Simulation summary

optB88-vdW//rev-vdW-DF2 gives N2 on Cp-precovered Ir(111) (1.9 Cp/nm²) (cell cross-section 1.61 nm^2) (remark: the same calculation in rev-vdW-DF2 missed its lab check on clean surfaces; the layer has a lower arrangement that the search missed) an energy of adsorption (negative = exothermic) of -0.59 eV.
LAK on r²SCAN geometries predicts that an O atom (bonded to 1 Ga and 2 Zn; 3.38 Å from the defect) at interstitial H (charge -1; as H on metal; nearest metals Ga at 1.6 Å, Ga at 2.5 Å, Zn at 2.7 Å, Ga at 2.8 Å and Zn at 3.0 Å) in a-GaZnO (Ga:Zn = 1:1) (remark: such values missed their lab check; a learned potential made the glass; usually not the lowest form at this charge; includes a lasting rearrangement of the glass) has a C_Q (e²qQ/h) of ¹⁷O of 4.98 MHz.